DFT results

Q: What does B2GP-PLYP-D3(BJ)//ωB97X-D3(BJ) give for the gas-phase dissociative electron attachment e⁻ + Ru(allyl)Cl(CO) → Ru(allyl)(CO) + Cl⁻ (remark: not checked against measurements)?
A: The thermodynamic threshold energy at 0 K is 0.61 eV.

Task: estimate the B2GP-PLYP-D3(BJ)//ωB97X-D3(BJ) result for the gas-phase dissociative electron attachment e⁻ + ZnCl2(C2H4) → ZnCl(C2H4) + Cl⁻ (remark: not checked against measurements).
Answer: thermodynamic threshold energy at 0 K 0.68 eV

Q: What does ωB97M-V//ωB97X-D3(BJ) give for the gas-phase dissociative electron attachment e⁻ + HfMe → Hf + CH3⁻ (remark: not checked against measurements; an atom's spin-orbit lowering may be too small)?
A: The thermodynamic threshold energy at 0 K is 2.92 eV.

Task: estimate the PBE0-D3(BJ)//ωB97X-D3(BJ) result for the gas-phase dissociative ionization e⁻ + Ni(acac) → Ni + acac⁺ (rearranged) + 2 e⁻ (acac: acetylacetonato) (remark: not checked against measurements).
Answer: thermodynamic threshold energy at 0 K 12.27 eV

Q: What does B2GP-PLYP-D3(BJ)//ωB97X-D3(BJ) give for the gas-phase ion-pair formation e⁻ + SiHMe3 → SiHMe2⁺ + CH3⁻ + e⁻ (remark: not checked against measurements)?
A: The thermodynamic threshold energy at 0 K is 10.50 eV.

Q: What does r²SCAN-D4//ωB97X-D3(BJ) give for the gas-phase ion-pair formation e⁻ + CH3CO → CMe⁺ + O⁻ + e⁻ (parent molecule: acetyl radical) (remark: not checked against measurements)?
A: The thermodynamic threshold energy at 0 K is 15.08 eV.

Task: estimate the CCSD(T)//ωB97X-D3(BJ) result for the gas-phase dissociative electron attachment e⁻ + PH2(SiMe3) → PH2 + SiMe3⁻ (remark: not checked against measurements).
Answer: thermodynamic threshold energy at 0 K 2.30 eV

Q: What does ωB97M-V//ωB97X-D3(BJ) give for the gas-phase dissociative ionization e⁻ + OsS → Os + S⁺ + 2 e⁻ (remark: not checked against measurements; includes a large, rough spin-orbit shift)?
A: The thermodynamic threshold energy at 0 K is 14.25 eV.

Q: What does PBE0-D3(BJ)//ωB97X-D3(BJ) give for the gas-phase DEA channel P(SH)₂ + e⁻ → P(SH) + SH⁻ (remark: not checked against measurements; a ground state's spin is unsure)?
A: The thermodynamic threshold energy at 0 K is 0.61 eV.

Task: estimate the CCSD(T)//ωB97X-D3(BJ) result for the gas-phase ion-pair formation e⁻ + CF3CH=CF2 → CF3CCF2⁺ (rearranged) + H⁻ + e⁻ (parent molecule: 1,1,3,3,3-pentafluoropropene) (remark: not checked against measurements).
Answer: thermodynamic threshold energy at 0 K 12.21 eV

Task: estimate the B2GP-PLYP-D3(BJ)//ωB97X-D3(BJ) result for dissociative electron attachment to gas-phase HfF₃Cl yielding F⁻ and HfF₂Cl (remark: not checked against measurements).
Answer: thermodynamic threshold energy at 0 K 3.54 eV

Q: What does CCSD(T)//ωB97X-D3(BJ) give for the gas-phase dissociative electron attachment e⁻ + SiH2(py) → SiH2⁻ + pyridine (py: pyridine) (remark: not checked against measurements)?
A: The thermodynamic threshold energy at 0 K is 0.21 eV.